DFT results

Crystal	Symmetry	System	Method	Result
Ruddlesden-Popper Sr3Fe2O6	I4/mmm	-	a learned potential, on slabs that it relaxed and DFT didn't	⟨γ⟩_Wulff (MLIP-relaxed slabs, not DFT-relaxed) 0.99 J/m2; area fraction of the dominant facet family in the Wulff shape (MLIP-relaxed slabs, no DFT relaxation) 46 %; Wulff shape flatness (MLIP-relaxed slabs, no DFT relaxation) 1.14; elongation of the equilibrium crystal shape from slabs relaxed with a machine-learned potential rather than DFT 1; Wulff shape sphericity (MLIP-relaxed slabs, no DFT relaxation) 0.89
Sr8Ti7O20(O2)2	P-1	-	a learned potential, on slabs that it relaxed and DFT didn't	⟨γ⟩_Wulff (MLIP-relaxed slabs, not DFT-relaxed) 0.97 J/m2; area fraction of the dominant facet family in the Wulff shape (MLIP-relaxed slabs, no DFT relaxation) 53 %; Wulff shape flatness (MLIP-relaxed slabs, no DFT relaxation) 1.96; elongation of the equilibrium crystal shape from slabs relaxed with a machine-learned potential rather than DFT 1.14; Wulff shape sphericity (MLIP-relaxed slabs, no DFT relaxation) 0.79
Ti29O14N21	R-3	-	a learned potential, on slabs that it relaxed and DFT didn't	⟨γ⟩_Wulff (MLIP-relaxed slabs, not DFT-relaxed) 1.21 J/m2; area fraction of the dominant facet family in the Wulff shape (MLIP-relaxed slabs, no DFT relaxation) 43 %; Wulff shape flatness (MLIP-relaxed slabs, no DFT relaxation) 2.31; elongation of the equilibrium crystal shape from slabs relaxed with a machine-learned potential rather than DFT 1; Wulff shape sphericity (MLIP-relaxed slabs, no DFT relaxation) 0.78
2H-moly disulfide	P6_3/mmc	-	a learned potential, on slabs that it relaxed and DFT didn't	⟨γ⟩_Wulff (MLIP-relaxed slabs, not DFT-relaxed) 0.53 J/m2; area fraction of the dominant facet family in the Wulff shape (MLIP-relaxed slabs, no DFT relaxation) 77 %; Wulff shape flatness (MLIP-relaxed slabs, no DFT relaxation) 7.38; elongation of the equilibrium crystal shape from slabs relaxed with a machine-learned potential rather than DFT 1; Wulff shape sphericity (MLIP-relaxed slabs, no DFT relaxation) 0.53
KGaSi2Te6	I4/mcm	-	a learned potential, on slabs that it relaxed and DFT didn't	⟨γ⟩_Wulff (MLIP-relaxed slabs, not DFT-relaxed) 0.24 J/m2; area fraction of the dominant facet family in the Wulff shape (MLIP-relaxed slabs, no DFT relaxation) 44 %; Wulff shape flatness (MLIP-relaxed slabs, no DFT relaxation) 1; elongation of the equilibrium crystal shape from slabs relaxed with a machine-learned potential rather than DFT 3.02; Wulff shape sphericity (MLIP-relaxed slabs, no DFT relaxation) 0.82
Sr3IrO6	P21/c	-	a learned potential, on slabs that it relaxed and DFT didn't	⟨γ⟩_Wulff (MLIP-relaxed slabs, not DFT-relaxed) 1.15 J/m2; area fraction of the dominant facet family in the Wulff shape (MLIP-relaxed slabs, no DFT relaxation) 29 %; Wulff shape flatness (MLIP-relaxed slabs, no DFT relaxation) 1.01; elongation of the equilibrium crystal shape from slabs relaxed with a machine-learned potential rather than DFT 1.08; Wulff shape sphericity (MLIP-relaxed slabs, no DFT relaxation) 0.95
Ba2NiPtO6	P21/m	-	a learned potential, on slabs that it relaxed and DFT didn't	⟨γ⟩_Wulff (MLIP-relaxed slabs, not DFT-relaxed) 0.91 J/m2; area fraction of the dominant facet family in the Wulff shape (MLIP-relaxed slabs, no DFT relaxation) 45 %; Wulff shape flatness (MLIP-relaxed slabs, no DFT relaxation) 1; elongation of the equilibrium crystal shape from slabs relaxed with a machine-learned potential rather than DFT 2.32; Wulff shape sphericity (MLIP-relaxed slabs, no DFT relaxation) 0.85
CaNb4O11	P6_322	-	a learned potential, on slabs that it relaxed and DFT didn't	⟨γ⟩_Wulff (MLIP-relaxed slabs, not DFT-relaxed) 1.03 J/m2; area fraction of the dominant facet family in the Wulff shape (MLIP-relaxed slabs, no DFT relaxation) 46 %; Wulff shape flatness (MLIP-relaxed slabs, no DFT relaxation) 1; elongation of the equilibrium crystal shape from slabs relaxed with a machine-learned potential rather than DFT 1.5; Wulff shape sphericity (MLIP-relaxed slabs, no DFT relaxation) 0.93
Ta3InC2S2	R-3m	-	a learned potential, on slabs that it relaxed and DFT didn't	⟨γ⟩_Wulff (MLIP-relaxed slabs, not DFT-relaxed) 1.03 J/m2; area fraction of the dominant facet family in the Wulff shape (MLIP-relaxed slabs, no DFT relaxation) 55 %; Wulff shape flatness (MLIP-relaxed slabs, no DFT relaxation) 3.03; elongation of the equilibrium crystal shape from slabs relaxed with a machine-learned potential rather than DFT 1; Wulff shape sphericity (MLIP-relaxed slabs, no DFT relaxation) 0.74
hafnium molybdate	P6_3/m	-	a learned potential, on slabs that it relaxed and DFT didn't	⟨γ⟩_Wulff (MLIP-relaxed slabs, not DFT-relaxed) 0.49 J/m2; area fraction of the dominant facet family in the Wulff shape (MLIP-relaxed slabs, no DFT relaxation) 69 %; Wulff shape flatness (MLIP-relaxed slabs, no DFT relaxation) 1; elongation of the equilibrium crystal shape from slabs relaxed with a machine-learned potential rather than DFT 1.83; Wulff shape sphericity (MLIP-relaxed slabs, no DFT relaxation) 0.88
Ni3Zn3Pb	Cmcm	-	a learned potential, on slabs that it relaxed and DFT didn't	⟨γ⟩_Wulff (MLIP-relaxed slabs, not DFT-relaxed) 0.95 J/m2; area fraction of the dominant facet family in the Wulff shape (MLIP-relaxed slabs, no DFT relaxation) 55 %; Wulff shape flatness (MLIP-relaxed slabs, no DFT relaxation) 2.61; elongation of the equilibrium crystal shape from slabs relaxed with a machine-learned potential rather than DFT 1.05; Wulff shape sphericity (MLIP-relaxed slabs, no DFT relaxation) 0.79
Nd2MgGe2	P4/mbm	face: (0 0 1)	a learned potential, on slabs that it relaxed and DFT didn't	⟨γ⟩_Wulff (MLIP-relaxed slabs, not DFT-relaxed) 1.32 J/m2; area fraction of the dominant facet family in the Wulff shape (MLIP-relaxed slabs, no DFT relaxation) 39 %; Wulff shape flatness (MLIP-relaxed slabs, no DFT relaxation) 1; elongation of the equilibrium crystal shape from slabs relaxed with a machine-learned potential rather than DFT 1.11; Wulff shape sphericity (MLIP-relaxed slabs, no DFT relaxation) 0.96; A({001})/A_total in the Wulff construction (slabs relaxed by MLIP only, not DFT) 1 %